Calculated properties

| Compound | Space group | System | Theory | Remark | Result |
|---|---|---|---|---|---|
| ordered PbHf0.5Ti0.5O3 | P4/mmm, tetragonal | - | MACE-MPA-0 (machine-learned potential) | without LO-TO splitting | ω_max(Γ) 718 1/cm |
| α-WO3 | P4/nmm, tetragonal | +1.6% biaxial strain in (001), no Poisson relaxation | PET-MAD-S 1.6 (machine-learned potential) | without LO-TO splitting | ω_max(Γ) 950 1/cm |
| NbW3Se8 | Imm2, orthorhombic | pressurized to 6 GPa | PBE+D3(BJ) | doubtful | N(E) within ~0.4 eV of EF 0.259 states/eV per atom |
| MgCaO2 | R-3m, rhombohedral | ε_biax = +1% in the (11-20) plane | DFT (PBE) | - | theoretical Eg (direct) 3.961 eV |